Computed values

Interstitial As in Ag2VO2(AsO4) (space group P-1) (in the growth that favours it most) was studied in r2SCAN with HSE06 band edges (remark: further charges may be stable), where its charge-state +2 formation energy (E_F at the VB maximum) equals -1.14 eV.

Holes in Ba5In4Te4S7 (space group #44) was studied in HSE06 with spin–orbit coupling, where its thermopower S with 1e+18 carriers/cm³ at 900 K equals 574 μV K⁻¹, its thermopower S with 1e+19 carriers/cm³ at 900 K equals 376 μV K⁻¹, its thermopower S with 1e+20 carriers/cm³ at 900 K equals 183 μV K⁻¹ and its thermopower S with 1e+21 carriers/cm³ at 900 K equals 53 μV K⁻¹.